CaFAt (P4/nmm) by rVV10 (remark: doubtful) -> harmonic mean of the directional hole effective masses 0.662 mₑ
SnZnS₂ (Cm), free-standing 2D crystal, 3-layer slab by r²SCAN+D3(BJ) -> harmonic mean of the directional hole effective masses 1.877 mₑ
In2GaP2Sb (Imm2) by DFT (r2SCAN) -> harmonic mean of the directional hole effective masses 0.121 mₑ
MgTe (F-43m) by DFT (r2SCAN) -> harmonic mean of the directional hole effective masses 0.460 mₑ, largest normal-mode wavenumber at the simulation cell's Brillouin-zone center 284.6 cm⁻¹